Calculated properties

We ran optB86b-vdW on SbICl6 (C2/m) and found that its heat of formation is -0.66 eV atom⁻¹.
When β-cristobalite SiO2 (I-42d) is calculated with PBE0, the heat of formation is -2.94 eV atom⁻¹. Experiment gives SiO2 (phase not stated) a formation enthalpy of -910.9 kJ/mol (298.15 K, solid).
We ran r2SCAN+U on WTc2O6 (P42/mnm) (NM calculation) and found that its heat of formation is -1.77 eV atom⁻¹.
When ScHf2N (C2221) is calculated with r2SCAN meta-GGA, the heat of formation is -0.99 eV atom⁻¹.
We ran r2SCAN meta-GGA on MoRh2 (Cmcm) and found that its heat of formation is -0.25 eV atom⁻¹.
We ran r2SCAN+rVV10 on Al3Si4Sb3 (Pm) (NM calculation) and found that its heat of formation is -0.08 eV atom⁻¹.
When Rb6Ti7Te14 (R-3) is calculated with r2SCAN meta-GGA, the heat of formation is -1.01 eV atom⁻¹.
We ran r2SCAN meta-GGA on CoIrZn2 (I4/mmm) and found that its heat of formation is -0.14 eV atom⁻¹.
When SrYO2 (P2/m) is calculated with r2SCAN meta-GGA, the heat of formation is -3.02 eV atom⁻¹.
We ran r2SCAN meta-GGA on TiW5 (P4/mmm) (NM calculation) and found that its heat of formation is -0.04 eV atom⁻¹.
When LiMg8Zn4Ta7N20 (P1) is calculated with r2SCAN meta-GGA, the heat of formation is -1.06 eV atom⁻¹.
When Co2Rh3 (P-3m1) is calculated with r2SCAN meta-GGA, the heat of formation is 0.04 eV atom⁻¹.